Calculated properties

Nb2CuZn3 in P63/mmc by HSE03 -> average DOS within approximately ±0.4 eV of the Fermi level 0.713 states/eV per atom
MgPt5As in P4/mmm by AM05 -> average DOS within approximately ±0.4 eV of the Fermi level 0.443 states/eV per atom
1T-WSe2 by rVV10 -> average DOS within approximately ±0.4 eV of the Fermi level 0.511 states/eV per atom
Ta3WIr4 in Pmmm, Pd_Ir defect (next to 4 Ir, 6 Ta and 2 W), sublattice concentration 1/16 by hybrid DFT (HSE06) -> average DOS within approximately ±0.4 eV of the Fermi level 0.465 states/eV per atom